Simulation summary

a free-standing (100) film of 4 cation layers cut from polar orthorhombic (Pca21) HfO2, polar axis c, bare | LDA on r2SCAN+rVV10 geometries (remark: not checked against measurements) | surface energy σ (mean of both faces) 1.88 J/m^2 | E − E(bulk monoclinic P21/c) 789.7 meV per cation | E_rel of the parent crystal (reference: bulk monoclinic P21/c) 48.6 meV per cation | unsigned vacuum potential jump ΔV_vac between opposite faces 0.00 eV
isolated slab with 12 metal-atom layers built from bulk P21/c Hf0.5Zr0.5O2 in the (001) orientation, Hf and Zr alternating from plane to plane, clean and uncapped | one-shot HSE06 on r2SCAN+rVV10 orbitals and geometries (remark: not checked against measurements) | surface energy σ (mean of both faces) 1.54 J/m^2 | E − E(bulk monoclinic P21/c) 213.8 meV per cation | E_rel of the parent crystal (reference: bulk monoclinic P21/c) 0.1 meV per cation
unsupported w-AlN(11-20) film (P6_3mc, 10 cation layers), with 4 adsorbed H2O per face in a 27 Å² surface unit cell | r2SCAN+rVV10 (remark: this method missed its lab check) | surface energy σ (mean of both faces, relative to the crystal and free H2O at 0 K) -2.38 J/m^2 | total-energy change on adsorption per H2O added to the pristine slab (negative if stabilizing) -2.133 eV
TiSi2 (titanium disilicide) (Fddd), (113) facet, outer planes as cut: Si/Si/Si/Si at depths of 0.0/0.6/0.8/1.4 Å, axes: 4.8 × 8.3 × 8.5 Å | RPBE//rev-vdW-DF2 (remark: not checked against measurements) | surface energy σ (at mid-range chemical potentials) 1.67 J/m^2
7-cation-layer brookite TiO2(001) slab in vacuum, indexed with a = 9.2 Å, b = 5.4 Å, c = 5.1 Å, no adsorbates | r2SCAN+rVV10 (remark: not checked against measurements) | surface energy σ (mean of both faces) 1.40 J/m^2 | unsigned vacuum potential jump ΔV_vac between opposite faces 0.00 eV
PdAl (P213), (210) surface, outer planes as cut: Pd/Al/Al/Pd at depths of 0.0/0.1/0.2/0.3 Å | RPBE//rev-vdW-DF2 (remark: not checked against measurements) | surface energy σ 1.70 J/m^2
free-standing (112) slab of tetragonal (P42/nmc) ZrO2 with 8 cation layers, 3.6 × 3.6 × 5.2 Å cell setting, -1.5% equibiaxial strain, adsorbate-free | PBEsol on r2SCAN+rVV10 geometries (remark: not checked against measurements) | surface energy σ (mean of both faces, relative to the equally strained crystal) 1.56 J/m^2 | formation energy from unstrained monoclinic (P21/c) bulk 523.3 meV per cation | energy of the corresponding bulk at the same strain with respect to unstrained monoclinic (P21/c) bulk 87.6 meV per cation | unsigned vacuum potential jump ΔV_vac between opposite faces 0.00 eV
CoSi2 (cobalt disilicide), (223) facet, fluorite-type, no reconstruction, stepped surface with (111) terraces ending in a full Si-Co-Si layer, edge termination ranked third in stability by PBEsol at the midpoint of the chemical potential range, minimum coordination number 4 (on Co), Si-deficient by 1 atom per period with respect to the crystal and its terraces | RPBE on rescaled PBEsol geometries (remark: not checked against measurements) | surface energy σ (chemical potentials midway between the pure elements' limits) 1.63 J/m^2
isolated slab of 4 cation layers cleaved from bulk rutile GeO2 (P42/mnm) along the (110) plane, 2×1 cell, with 2 × (O replaced by 2 F) on each face per 36 Å² cell | r2SCAN on r2SCAN+rVV10 geometries (remark: not checked against measurements) | surface energy σ (mean of both faces, relative to the crystal and free HF and H2O at 0 K) -0.02 J/m^2 | energy relative to the bulk rutile (P42/mnm) phase and free HF and H2O at 0 K -6.4 meV per cation | E(products) − E(reactants) per O replaced by 2 F when the clean slab reacts with HF and liberates H2O -1.319 eV | unsigned vacuum potential jump ΔV_vac between opposite faces 0.00 eV
cubic GaN (110) slab model (rock salt, Fm-3m, 3 cation layers, no substrate), nothing adsorbed on either face | PBEsol on r2SCAN+rVV10 geometries (remark: not checked against measurements; unsure, as the film's gap is nearly or fully closed in r2SCAN+rVV10) | surface energy σ (mean of both faces) 2.22 J/m^2 | E − E_bulk(wurtzite, P63mc) 2036.7 meV per cation | unsigned vacuum potential jump ΔV_vac between opposite faces 0.00 eV
unsupported w-ZnO(11-20) film (P6_3mc, 10 cation layers), with 3 adsorbed H2O per face in a 29 Å² surface unit cell | PBEsol on r2SCAN+rVV10 geometries (remark: the same calculation in r2SCAN+rVV10 missed its lab check) | surface energy σ (mean of both faces, relative to the crystal and free H2O at 0 K) -0.66 J/m^2 | total-energy change on adsorption per H2O added to the pristine slab (negative if stabilizing) -1.033 eV
8-cation-layer α-Ga2O3(0001) slab (corundum, R-3c) in vacuum, indexed with a = 5.0 Å, b = 5.0 Å, c = 13.4 Å, no adsorbates | r2SCAN+rVV10 (remark: not checked against measurements) | surface energy σ (mean of both faces) 1.50 J/m^2 | energy relative to the bulk β (C2/m) phase 251.6 meV per cation | energy of the crystal that it was cut from relative to the bulk β (C2/m) phase -1.3 meV per cation | unsigned vacuum potential jump ΔV_vac between opposite faces 0.00 eV
NiAl (nickel monoaluminide) (Pm-3m), (5 5 -1)-oriented surface, unreconstructed, vicinal to (110), most stable step-edge termination (PBEsol, mid-range chemical potentials), lowest-coordinated atom 7-fold Al, excess of 0.5 Al atoms per period relative to bulk plus terraces | DFT-PBEsol (remark: not checked against measurements) | surface energy σ (chemical potentials midway between the pure elements' limits) 1.92 J/m^2
MoSi2, (2 1 -3) surface, C11b structure, unreconstructed, vicinal to (110) | LDA on rescaled PBEsol geometries (remark: not checked against measurements) | surface energy σ 2.78 J/m^2